PBEsol+DMFT run on Ba3KNb4O12 (space group P4/mmm) finished: largest lasting moment of a d shell in the paramagnet = 0.117 μB, largest instantaneous moment of a d shell = 1.451 μB
PBEsol run on LaInSe2 (space group R-3m) finished: volume = 30.3 Å³/atom
optB88-vdW run on AuCu2Sn3 (space group P-3m1), V_Sn^{×} defect (site 1 of 3), 36-atom cell finished: density of states within about 0.4 eV of the Fermi level = 0.363 states/eV per atom
r2SCAN run on Ga4HgP4Se (11-20) (space group R3m), 5.8 Å film finished: ionization energy = 5.73 eV